Measurements on Y2O3 (Ia-3) find a bulk modulus of 145 GPa. PET-MAD-S 1.6 (machine-learned potential) predicts that yttrium(III) oxide in #12 has a bulk modulus B of 143 GPa.
optB88-vdW gives neutral V_Ga in YRu2Ga2B in #123 (24-site supercell) a density of electronic states g(E) within roughly 0.4 eV on either side of the Fermi level of 0.442 states/eV per atom.
DFT (PBEsol) predicts that Lu substituting for Sc in CaScZn4 in F-43m (1 in 4) has a density of electronic states g(E) within roughly 0.4 eV on either side of the Fermi level of 0.533 states/eV per atom.
DFT (PBEsol) gives the (110) surface of MoRh2Zn in P4/mmm (3.9 Å film) a surface energy of 2.58 J m-2.
MACE-MPA-0 (machine-learned potential) predicts that CrMo2C2 in #12 has a mean atomic volume of 10.8 Å³ per atom.
PET-OMAD-S (machine-learned potential) predicts that the (110) ZrTaIr2 surface in #123 (t_film = 10.5 Å) has a surface energy of 2.41 J m-2.
DFT (r2SCAN) predicts that the (101) surface of Ti4NbGe3 in I4/mcm (6.8 Å film) has a surface energy of 1.87 J m-2.
HSE12s predicts that BeCdSe2 in #122 has a computed largest gap near EF of 2.870 eV and a computed HOMO-LUMO energy gap ΔEHL of 2.870 eV.
hybrid DFT (HSE06) predicts that the (100) FrAgS surface in #63 (t_film = 10.7 Å) has a computed band-gap energy of 2.61 eV.
DFT (PBEsol) predicts that F substituting for B (6-fold site) in Ru2B3 in P63/mmc (1 in 24) has a density of electronic states g(E) within roughly 0.4 eV on either side of the Fermi level of 0.319 states/eV per atom.
PET-MAD-S 1.6 (machine-learned potential) gives TlI3 in Pnma a mean atomic volume of 40.8 Å³ per atom.
hybrid DFT (HSE06) predicts that CdHg2Zn2Se5 in #160 has a lattice constant a of 4.222 Å, a cell length c of 52.05 Å, a density of 6.442 g/cm³, a mean nearest-neighbour distance of 2.560 Å and a minimum nearest-neighbour distance of 2.461 Å.
DFT (PBEsol) predicts that neutral Sn_Ag (site 1 of 2) in Ag2CuSnS4 in #82 (32-site supercell) has a density of electronic states g(E) within roughly 0.4 eV on either side of the Fermi level of 0.324 states/eV per atom.
mBEEF gives Ta substituting for Y in Mg7Y3Ru in P63/mmc (1 in 12) a density of electronic states g(E) within roughly 0.4 eV on either side of the Fermi level of 0.616 states/eV per atom.
HSE12s gives the (110) surface of HfZr2Ag in P4/mmm (4.4 Å film) an E_vac − EF of 3.94 eV.
DFT (r2SCAN) predicts that TiWRu6Al4 in #47 has an E_f of -0.70 eV/atom.